Computed values

Compound; Symmetry; System; Method; Remark; Result; observed
SnGe3Si6; Imm2; -3% biaxial strain in the (100) plane; r2SCAN+rVV10; -; atomic volume 21.1 Å^3/atom; -
Mg3O2Se; Immm; -; DFT-r2SCAN; without LO-TO splitting; ω_max(Γ) 438 cm^-1; -
Pb2Nb2O7; Cmc21; -; BEEF-vdW; -; hole effective mass (harmonic mean over directions) 1.661 mₑ; -
LaRu2Ge2; I4/mmm; -; WC; -; atomic volume 18.5 Å^3/atom; -
La2Pt4ZnAg3; C222; +2% biaxial strain in the (100) plane, other dimensions held; SevenNet-l3i5 (machine-learned potential); -; "energy relative to the unstrained structure 11.74 meV atom⁻¹; mean in-plane normal stress in the tension-positive convention 4.267 GPa"; -
HfV2WN4; Pmm2; -; HSEsol; -; calculated VBM–CBM gap 0.00 eV; -
LiInMn2Sn2; Imma; -; DFT-r2SCAN; -; "density 6.034 g/cm^3; average nearest-neighbour interatomic distance 2.827 Å; cell parameter a 6.198 Å; c 13.38 Å; average bond length from In to its 9 closest atoms 3.042 Å; average bond length from Li to its 9 closest atoms 3.050 Å"; -
CaPd2Ge2; I4/mmm; -; DFT (LDA); -; density of electronic states g(E) within roughly 0.2 eV on either side of the Fermi level 0.516 states/eV per atom; -
BaSrGe2O6; Fm-3m; -; DFT-PBEsol; -; K_0 171 GPa; -
Li2O; P42/mnm; +3% biaxial strain in the (001) plane; HSE06+BSE; -; "binding energy E_b of the lowest-energy direct exciton 0.688 eV; spectral position of the lowest-energy bright exciton 4.033 eV; refractive index at 589 nm including excitonic effects 1.893"; unstrained Li2O (cubic, Fm-3m): refractive index = 1.644 (at 589 nm, 298 K)
CsScCdBr6; P312; -; DFT-r2SCAN; -; E_form -1.82 eV/atom; -
YSc2AlO6; R3; -; DFT-r2SCAN; -; atomic volume 12.4 Å^3/atom; -